DFT results

We ran DFT (PBEsol) on Zr2MoPd [#123] (on the lattice of Ta2MoPd) (remark: doubtful: the differences between the cells may be largely numerical noise or rounding) and found that its direction-averaged ωp is 4.165 eV, its basal-plane Drude plasma energy ħω_p is 4.103 eV, its intraband plasma energy for polarisation parallel to the c axis is 4.287 eV, its bulk resistivity × MFP, directional mean is 14.02 10⁻¹⁶ Ω m², its basal-plane ρλ is 13.80 10⁻¹⁶ Ω m² and its ρ × λ parallel to the c axis is 14.47 10⁻¹⁶ Ω m².